Calculated properties

KLaAu4O8 [I-4] by MACE-MPA-0+D3(BJ) (machine-learned potential) => C44 37.56 GPa, VRH Poisson's ratio 0.327, vL (polycrystal) 3.895 km s⁻¹, transverse wave speed cT in a polycrystalline solid 1.976 km s⁻¹, Debye temperature from elastic constants 271.6 K